First-principles data

According to PET-OMAD-S (machine-learned potential), C$_{5}$GePb$_{6}$ (Pmm2, #25) has a shear modulus (Hill average) of 42.36 GPa, a Young's modulus (Hill average) of 107.8 GPa, a Poisson's ratio (Hill average) of 0.272, a longitudinal speed of sound in a polycrystal of 3.776 km/s, a transverse speed of sound in a polycrystal of 2.113 km/s and an elastic Debye temperature of 257.7 K. According to MACE-MPA-0 (machine-learned potential), InGa3Al2N6 (Cm) has a shear modulus (Hill average) of 96.22 GPa and a Young's modulus (Hill average) of 241.1 GPa. According to SevenNet-0+D3(BJ) (machine-learned potential), ScSbSe2Te (R3m) has a shear modulus (Hill average) of 17.70 GPa, a Young's modulus (Hill average) of 46.60 GPa, an elastic constant C11 of 70.46 GPa, an elastic constant C12 of 28.49 GPa, an elastic constant C13 of 28.74 GPa and an elastic constant C33 of 68.69 GPa. According to MACE-MPA-0 (machine-learned potential), Ba$_{2}$O$_{6}$TaTi (Fm$\bar{3}$m, #225) has a shear modulus (Hill average) of 86.85 GPa, a Young's modulus (Hill average) of 219.2 GPa, an elastic constant C11 of 261.1 GPa, an elastic constant C12 of 99.72 GPa, an elastic constant C44 of 91.23 GPa and a Poisson's ratio (Hill average) of 0.262. According to PET-OMAD-S+D3(BJ) (machine-learned potential), SbInSe2Te (R3m) has a shear modulus (Hill average) of 17.27 GPa, a Young's modulus (Hill average) of 46.53 GPa, an elastic constant C11 of 79.90 GPa, an elastic constant C12 of 38.39 GPa, an elastic constant C13 of 41.08 GPa and an elastic constant C33 of 59.74 GPa. According to EAM (force field), NiAg2 (Immm) has a shear modulus (Hill average) of 37.91 GPa, a Young's modulus (Hill average) of 102.8 GPa, a Poisson's ratio (Hill average) of 0.356, a longitudinal speed of sound in a polycrystal of 4.153 km/s, a transverse speed of sound in a polycrystal of 1.962 km/s and an elastic Debye temperature of 264.1 K. When GaAs (F-43m) is measured, the shear modulus is 47 GPa (polycrystal, 298 K) and the Young's modulus is 116 GPa. At the AM05 level, wurtzite gallium monoarsenide (P6$_{3}$mc, #186) shows a shear modulus (Hill average) of 42.14 GPa, a Young's modulus (Hill average) of 104.3 GPa, an elastic constant C11 of 127.6 GPa, an elastic constant C12 of 41.73 GPa and an elastic constant C13 of 27.22 GPa. According to PET-OMAD-S (machine-learned potential), TiW$_{4}$ (R$\bar{3}$m, #166) has a shear modulus (Hill average) of 92.84 GPa, a Young's modulus (Hill average) of 247.8 GPa, an elastic constant C11 of 373.8 GPa, an elastic constant C12 of 191.3 GPa, an elastic constant C13 of 185.3 GPa and an elastic constant C33 of 377.5 GPa.